Calculated properties

MgGa₂TeO₆ [C2/c, no. 15]
functional: r2SCAN+SOC
spin-splitting energy ΔE (VB): 0.00 meV
linear spin-splitting coefficient for holes: 0.00 eV Å
conduction-electron spin splitting: 0.00 meV
linear spin-splitting coefficient of the conduction band: 0.00 eV Å